Q: What does DFT-HSE06 give for interstitial H near the Si0.5Ge0.5/Si(001) interface, with the Si0.5Ge0.5 pseudomorphic (4.2 Å into the Si0.5Ge0.5 from interface 1, bonded to 2 Si at charge +1, bonded to 1 Si at charge -1) (remark: one site in one model; shallow levels aren't counted)?
A: The stable charge state q at EF = EV (Si0.5Ge0.5) is 1 e and the q (EF at Si0.5Ge0.5 CBM) is -1 e.